Simulation summary

According to rev-vdW-DF2 on r²SCAN+rVV10 geometries, Fe single atom on free-standing 1L 1T-PtSe2 with one V_Pt (remark: the same calculation in r2SCAN+rVV10 missed its lab check; may not be converged; the atom pulls one of the sheet's from its place; a much deeper state that heals the lattice may be missing) has a binding energy at the global-minimum site with respect to the free atom, positive if bound of 7.20 eV and an energy change from an adatom on the pristine sheet to the most stable site of -4.97 eV.

At the DFT (r2SCAN) level, Si on Zr's site next to interstitial H in monoclinic ZrO2 in P21/c (charge +1, C1 symmetry, atom: the defect's H, with 1 O as neighbours) shows a largest eigenvalue of the on-site force-constant matrix (all other atoms held fixed) of 37.2 eV/Å², an intermediate principal value of the onsite force-constant tensor Φii (all other atoms clamped) of 4.14 eV/Å², a smallest eigenvalue of the on-site force-constant matrix with all other atoms held fixed of 2.35 eV/Å² and a decrease in harmonic zero-point energy on replacing hydrogen with deuterium of 89 meV.

At the hybrid DFT (HSE06) level, O_i near the a-HfO2/a-InGaZnO4 interface (0.5 Å into the amorphous HfO2 from interface 1, bonded to 1 O + 1 Zn at charge +2, bonded to 1 Hf + 1 In + 1 Zn at charge -2, Fermi level at the VBM of amorphous InGaZnO4, against O2 molecules) (remark: one site in one model; its depth differs with its charge; not checked against measurements) shows a formation energy (q = +1) of -0.55 eV and a formation energy (q = -1) of 3.12 eV.

At the ωB97X-D3(BJ) level, the gas-phase oxidative addition Rh(acac)(CO) + SiH2Cl2 → RhH(SiHCl2)(acac)(CO) (acac: acetylacetonate) shows a Rh Hirshfeld charge (first reactant) of 0.26 e, a r(Si-H) for the reacting bond of reactant 2 of 1.47 Å, a Mayer bond order (MBO) of the reactive Si–H bond in the second reactant of 0.94 and a Hirshfeld atomic charge q(Si) in the second reactant of 0.35 e.

According to r²SCAN+rVV10, tris(dimethylamino)(methyl)silane adsorbed on OH-terminated amorphous SiO2 (4.1 OH nm⁻²) (1.45 nm² supercell) (remark: one patch of a glass that a learned potential made; the slab has a lower form) has a minimum interatomic distance between N of the adsorbed molecule and H of the substrate surface of 1.64 Å and a sum of the Bader net atomic charges over the adsorbed molecule of 0.17 e.

According to DFT (r2SCAN), B-doped Si3Ge (P-4m2, 3.12% of Ge sites substituted, 3.8×10²⁰ cm⁻³) (neutral dopants arranged periodically in an ordered alloy, fixed undoped r2SCAN cell, without spin-orbit interaction) (remark: not checked against measurements) has a free-hole density normalized to the dopant density (p/N_dop) of 1.

At the scalar-relativistic CCSD(T) level, the isolated neutral Mg–Sc diatomic system (lowest state found, E(AB) − E(A) − E(B)) (remark: not checked against measurements; less sure, as one determinant describes the pair poorly) shows an interaction energy at a separation of 1 Å of 72.51 eV, an interaction energy at a separation of 1.1 Å of 49.33 eV, an interaction energy at a separation of 2.4 Å of 1.236 eV, an interaction energy at a separation of 2.6 Å of 0.923 eV and an interaction energy at a separation of 2.8 Å of 0.367 eV.

At the transition-state theory on rev-vdW-DF2//r²SCAN+rVV10 level, the reaction PH2* → PH* + H* (decomposition of an adsorbed fragment; the group's H moves to a surface Si atom that is two bonds from its site, and its P atom bonds to a surface Si atom that is bonded to its site) at the two atoms of one dimer (Si-PH2 and Si-H) on otherwise clean Si(001)-2×1 with in-plane strain ε∥ = +1.5% (2.44 nm² surface cell) (remark: r2SCAN+rVV10 missed its lab check on barriers; a bare dimer is flat rather than buckled in some state; a spin crossing wasn't calculated; on this stretched face a flat dimer may be lower) shows a log10 of the rate constant in s⁻¹ at 400 °C of 5.8, a log10 of the rate constant in s⁻¹ at 600 °C of 7.3, a log10 of the rate constant in s⁻¹ at 800 °C of 8.3 and a log10 of the rate constant in s⁻¹ at 1000 °C of 9.0.

According to PBEsol on HSE06 geometries, the mean line of the regular As atoms inside the InAs in a stack of HfO2-covered, indium-terminated InAs(001) (remark: one small model of the interface) has a σ of the initial-state As 3d core-level shifts over atoms of 0.04 eV.

At the ωB97M-V/SMD//B3LYP-D4 level, the fourth transition state in the aqueous cleavage of the Si-N bond of Si(NH2)3-NHSiH3 (a cluster model of silicon nitride) by OH⁻ with N(CH3)4⁺ (3 further explicit waters, etchant at 1 mol/L, its parts already together, associative path; at this point: H transfer) shows a bond order (Wiberg) of the Si–N linkage to the departing fragment of 0.44, an IAO-derived charge of the silicon center of 1.70 e and an IAO partial charge of the leaving nitrogen atom of -0.96 e.

At the DFT (r2SCAN) level, a Hg-on-Ga substitution (HgGa) in IGZO in P2/m, no. 10 (cation-ordered structure, total magnetic moment 0 μB for q = +1 and 1 μB for q = 0) (remark: a lower electronic state was found; one charge would lose its carrier to a band; such barriers missed their lab check, and real ones can be far lower) shows a classical activation energy for electron capture at charge +1, from the CC diagram of 0.73 eV, a Marcus barrier for electron capture in charge state +1 of 1.39 eV, a height of the crossing point above the initial-state minimum in the configuration coordinate diagram, hole capture at q = 0 of 0.18 eV and a Marcus barrier for hole capture in charge state 0 of 0.17 eV.

At the LAK on r²SCAN geometries level, a Zn atom (bonded to 4 O; 3.92 Å from the defect) at an O vacancy holding two H (charge +2; as one H on metal and a hydroxyl; the missing O was bonded to 2 In and 2 Zn; nearest metals In at 2.2 Å, In at 2.6 Å, Zn at 2.7 Å, Zn at 3.0 Å and In at 3.8 Å) in amorphous indium gallium zinc oxide with an atomic ratio of In:Ga:Zn = 2:1:2 (remark: such values missed their lab check; a learned potential made the glass; the structure isn't a minimum in HSE06) shows a ⁶⁷Zn NQCC (C_Q) of 21.4 MHz.

At the transition-state theory on optB88-vdW//r²SCAN+rVV10 level, bis(ethylcyclopentadienyl)ruthenium adsorbed on a full inhibitor layer of ethanol (bound by EtOH → C2H5O* + ½ H2; 6.7 per nm²) on bare W(110) slab (1.48 nm² supercell) (remark: not checked against measurements; with estimated vibrations) shows an activation energy for molecular desorption from the Arrhenius equation at 250 °C of 0.72 eV, a log10[k_des,mol (s⁻¹)] at 150 °C of 9.7, a log10[k_des,mol (s⁻¹)] at 250 °C of 11.3 and a log10[k_des,mol (s⁻¹)] at 350 °C of 12.4.

According to r²SCAN on r²SCAN+rVV10 geometries, a C atom (in C9H24HfN3; bonded to 3 H and N; C-N 1.46 Å; one of 2 alike) of the adsorbed product of the step O-H* + Hf(NEtMe)4 → O-Hf(NEtMe)3* + HNEtMe on bixbyite (Ia-3) In2O3 with a hydroxylated (111) face carrying bridging OH at an areal density of 3.4 nm⁻² (surface concentration Γ = 0.56 nm⁻²) (remark: the product may have lower forms) has a ground-state QTAIM charge of C of 0.34 e, a final-state partial charge on C from Bader analysis, including the charge of the core hole of -0.78 e, a screening electrons gained by the adsorbate with the core hole (Bader count, which overstates charge transfer) of 0.14 and a max–min spread in initial-state C 1s chemical shifts among like atoms of 0.20 eV.

At the DFT (r2SCAN) level, an O atom (bonded to 1 In and 3 Zn at 2.00 to 2.14 Å) in amorphous indium gallium zinc oxide with an atomic ratio of In:Ga:Zn = 2:1:3 (pristine, quenched model 2) (remark: such values missed their lab check; a learned potential made the glass; the sign means little, as η is near 1) shows a ¹⁷O QCC (C_Q) of -1.80 MHz and a ηQ of 0.96.

According to DFT (r2SCAN), a Mn-on-Y substitution in bixbyite yttrium(III) oxide (in its lowest form at each charge) (remark: not checked against measurements) has a (1+/0) donor level above the valence band of 1.80 eV, a d(ET − EV)/dp, +1/0 level of 43 meV/GPa and a pressure dependence of the (+1/0) level depth below EC, d(EC − ET)/dP of -16 meV/GPa.

According to hybrid DFT (HSE06), the vacancy-Al pair (VGa–AlGa) in wurtzite gallium nitride in P6_3mc, no. 186 (charge -1, spin 1, about C1 symmetry, nucleus: Ga with 4 N at 1.92 to 1.95 Å, 1.93 Å from the atom with the most spin) (remark: the isotropic part lacks core polarization) has a gallium-69 hyperfine parameter along the principal axis of weakest coupling of -45.0 MHz, a middle principal value of A(⁶⁹Ga) by magnitude of -48.7 MHz and a ⁶⁹Ga A-tensor eigenvalue of largest magnitude of -50.2 MHz.

According to rev-vdW-DF2, the reaction Ta((CH3)3CN)(N(CH3)2)3(g) + 3 SiH2Cl2(g) → TaSi2(s) + CH3C(CH2)CH3(g) + 2 CH3NCH2(g) + SiCl2(g) + 2 HCN(g) + 9/2 H2(g) + 4 HCl(g) (remark: this method missed its lab check, putting depositions too far uphill) has an electronic reaction energy ΔEr of 10.95 eV, a Gibbs free energy of reaction at 200 °C and 1 bar partial pressure of each gas of 2.78 eV, a Gibbs free energy of reaction at 300 °C and 1 bar partial pressure of each gas of 1.34 eV and a Gibbs free energy of reaction at 400 °C and 1 bar partial pressure of each gas of -0.11 eV.

At the RPBE//r²SCAN+rVV10 level, the removal of one surface atom as H2O(g) on bare HfO2(001) (monoclinic, rearranged, 11.4 HBr adsorbed per nm²) (1.05 nm² surface cell) (remark: not checked against measurements; a rebuilt layer, which a real surface needn't reach; an upper bound) shows a minimum removal energy over the sites sampled, any ligands coming from the surface of 0.99 eV.

At the RPBE on r²SCAN geometries level, the intrinsic stacking fault on (111) in a random fcc Ag0.75Au0.25 alloy (without segregation) (remark: the same calculation in r2SCAN missed its lab check) shows a stacking fault energy (SFE) of 16.8 mJ/m².

At the PBEsol + defect scattering theory level, an In-on-Si substitution (InSi) in titanium disilicide in Fddd, no. 70 (a < b < c axis setting) (remark: not checked against measurements) shows a Δρ0,avg/c in the dilute limit of 5.79 μΩ cm per at.%.

At the DFT (r2SCAN) level, aluminum nitride in P6_3mc, no. 186 (wurtzite, uniaxial tension along [2-1-13], all other stress components relaxed) shows an ε_trans along [01-10] at ε_axial = +1% of -0.2 %, an ε_trans along [01-10] at ε_axial = +2.5% of -0.4 %, an ε_trans along [01-10] at ε_axial = +5% of -0.8 %, an ε_trans along [01-10] at ε_axial = +7.5% of -1.1 %, an ε_trans along [01-10] at ε_axial = +10% of -1.3 % and an ε_trans along [01-10] at ε_axial = +12.5% of -1.4 %.

According to hybrid DFT (HSE06), a P-on-O substitution (PO) in alpha-aluminum oxide (charge 0, spin 1/2, about C2 symmetry, nucleus: P with 4 Al at 2.12 to 2.24 Å, part of the defect and with the most spin) (remark: the isotropic part lacks core polarization) has an isotropic hfcc a(³¹P) of 102 MHz and a ³¹P dipolar HFC A_dip (A∥ = A_iso + 2A_dip) of 269 MHz.

According to DFT (r2SCAN), the Ru(0001)/β-Si3N4(0001) CSL heterointerface containing Ta (Γ = 1/1.58 atoms/nm², 25:3 interface supercell, twisted by 30°, Si3N4 lattice strained 2.6% and 2.6%) (remark: this method missed its lab check; an idealized interface, with no sites tried inside the Si3N4) has a Rice-Wang strengthening energy per solute atom (positive = strengthening, negative = embrittling), solute remaining on the Ru surface of 0.62 eV and a change in work of separation per unit area (solute on the Ru fracture surface) of 0.06 J m-2.

At the binary-encounter-Bethe (BEB) theory on Hartree-Fock orbitals with an ωB97M-V threshold level, gaseous Fe(allyl) (name: (allyl)iron) (remark: not checked against measurements; Hartree-Fock's electronic state may differ from DFT's; a ground state's spin is unsure) shows a σ_ion (total, electron impact, 8 eV) of 0.490 Å², a σ_ion (total, electron impact, 10 eV) of 1.43 Å², a σ_ion (total, electron impact, 12 eV) of 2.26 Å², a σ_ion (total, electron impact, 15 eV) of 3.42 Å², a σ_ion (total, electron impact, 20 eV) of 5.52 Å² and a σ_ion (total, electron impact, 30 eV) of 8.48 Å².

At the r²SCAN+rVV10 level, rutile TiO2 codoped with 1 Al_Ti and 1 Ta_Ti per 8 f.u. (film orientation: (110), biaxial strain: 0%, space group: Cm, configuration: lowest in energy found, axes: ideal rutile cell with a ≤ b) (remark: this method missed its lab check; for one orientation of the dopants; the cell is polar, so this may be a frozen ferroelectric's response; r2SCAN+rVV10 missed a lab check of how strain shifts anatase's soft mode; undoped rutile TiO2 comes out much too soft) shows a frequency of the soft mode polarized along a of 116 cm-1, a b-axis soft-mode frequency of 116 cm-1, a frequency of the soft mode polarized along c of 116 cm-1, a soft-mode dielectric strength normalised to the sum over all polar phonons (E ∥ a) of 0.20, a soft-mode dielectric strength normalised to the sum over all polar phonons (E ∥ b) of 0.20 and a Δε_soft/ε_ion along c of 0.12.

At the rev-vdW-DF2 level, MoCl2 surface species on a Mo3Si(110) slab with silicon termination shows a closest Mo(ads)–Si(surf) contact of 2.45 Å, a minimum Mo-Mo bond length between adsorbate and surface of 2.57 Å, a closest Cl(ads)–Mo(surf) contact of 2.59 Å and a maximum Mo–Cl bond distance in the adsorbate of 2.42 Å.

According to scalar-relativistic MP2, an isolated pair of neutral Mn and Sb atoms (lowest electronic state found, spin-unrestricted) (remark: unlike r2SCAN's) has a N↑ − N↓ at 1.1 Å separation of 0.00, a N↑ − N↓ at 1.2 Å separation of 0.00, a N↑ − N↓ at 1.3 Å separation of 0.00 and a N↑ − N↓ at 1.8 Å separation of 2.

At the LAK + Boltzmann transport with a constant mean free path level, pyrite-type rhodium diselenide (r2SCAN-relaxed structure) (remark: not checked against measurements) shows a Δρ⊥/ρ0 (orbital, averaged over three axes, Bλ = 100 T·nm) of 1.9 %, a Δρ⊥/ρ0 (orbital, averaged over three axes, Bλ = 1000 T·nm) of 35 %, a three-axis-averaged longitudinal orbital magnetoresistance at Bλ = 100 T·nm of 0.95 % and a three-axis-averaged longitudinal orbital magnetoresistance at Bλ = 1000 T·nm of 19 %.

At the DFT (r2SCAN) level, the 4H polytype of SiC (P6₃mc) with phosphorus substituted for 6.25% of its silicon atoms (3.0×10²¹ dopants per cm³) (neutral impurity under periodic boundary conditions, cubic-like (k) site surrounded by 4 C, site-symmetry group 3m, cell held at the undoped r2SCAN lattice, without spin-orbit coupling) (remark: the same calculation in HSE06 missed its lab check; another form is close in energy, and other methods may prefer it) shows a calculated change in Eg with doping (host-like valence edge to host-like conduction edge) of -0.046 eV.

According to DFT (r2SCAN), a Si dangling bond (backed by three Si) near the interface of Si2N2O on Si(001) (1.0 Å into the Si from interface 2, total charge +1, reaction: Si-H + H on an anion → bare Si + H2) (remark: one path at one site in one model; the H2 is bound to the site; the same calculation in HSE06 missed its lab check) has a barrier for the forward reaction of 0.67 eV, a reverse reaction barrier of 0.12 eV and a reaction energy of 0.55 eV.

At the DFT (r2SCAN) level, a Ga atom (bonded to 5 O; 3.48 Å from the defect) at an O vacancy (charge 0; the missing O was bonded to 3 Ga; nearest metals Ga at 1.5 Å, Ga at 1.7 Å, Ga at 2.7 Å, Zn at 3.1 Å and Zn at 3.2 Å) in amorphous ternary oxide containing gallium and zinc in a mole ratio of 1 to 1 (remark: not checked against measurements; a learned potential made the glass; with the core hole its sign may differ) shows an initial-state contribution to the Ga 1s binding energy shift from the average over Ga atoms in the defect-free film of 0.02 eV and a Ga 1s binding energy shift without final-state effects, relative to the same atom in the absence of the defect of -0.26 eV.